Calculated properties

Calculations on cyclo[CCHCHCHCHCH] adsorbed on Mo(321) with rev-vdW-DF2 yield a net Bader charge on the adsorbate of -1.43 e, a work function change on adsorption (one adsorbate per 1.11 nm²) of -0.41 eV and a highest harmonic wavenumber of the adsorbate of 3076 cm-1.

Calculations on imidazole adsorbed on Ru(0001), with a quarter layer of O in hcp hollows (2×2) (0.99 intact molecules per nm²) with r2SCAN+rVV10 yield a net Bader charge on the adsorbate of 0.13 e and a work function change on adsorption of -1.82 eV.

Calculations on GaMe3 adsorbed on α-quartz SiO2(0001) with 9.7 geminal silanols per nm² (0.70 intact molecules per nm²) with r2SCAN+rVV10 yield a net Bader charge on the adsorbate of -0.01 e and a vacuum level shift on adsorption of 0.10 eV.

Calculations on Zn(C2H5)/Rh(111) with rev-vdW-DF2 yield a net Bader charge on the adsorbate of 0.30 e, a work function change on adsorption (one adsorbate per 1.01 nm²) of -0.30 eV and a highest harmonic wavenumber of the adsorbate of 3008 cm-1.

With rev-vdW-DF2, we obtain for IrH(PF3)/Ir(111) (remark: some starts fell apart, so it may be short-lived) a net Bader charge on the adsorbate of 0.02 e, a work function change on adsorption (one adsorbate per 1.03 nm²) of -0.04 eV and a highest harmonic wavenumber of the adsorbate of 2097 cm-1.